Computed values

Crystal & Space group & Method & Result \\
\hline
MnCoSi$_4$ & P4/mmm & PBEsol+DMFT & largest lasting magnetic moment of any d shell in the paramagnetic regime 0.331 μB; max. d-shell μ$_{inst}$ 1.776 μB; mass enhancement m*/m 1.368 \\
La2PSe & R-3m & r2SCAN & theoretical density 5.708 g cm⁻³; average nearest-neighbor distance ⟨d$_{NN}$⟩ 3.011 Å; a-axis lattice constant 4.286 Å; unit cell dimension c 21.27 Å; avg. NN distance at the P site (6 neighbors) 2.977 Å \\
BaMg6In2 & P4/mmm & HSE06 & average volume per atom 27 Å³ per atom \\
MoRh$_2$Al & P4/mmm & vdW-DF-C09 & DOS near E$_F$ (about ±0.2 eV) 0.404 states/eV per atom; mean Fermi speed 5.052 10⁵ m/s \\